compound	case	method	remark	IE of occupied level 9, numbered from the top with degenerate levels merged [eV]
gaseous SiH(OSiH3)	name: hydrido(siloxo)silicon	G0W0@ωB97X-D3(BJ)//ωB97X-D3(BJ)	not checked against measurements	31.0